Q: What does DFT (PBEsol) give for FeAs4 (space group C2/c) (+1.5% biaxial strain in the (100) plane)?
A: The average volume per atom is 18 Å3/atom.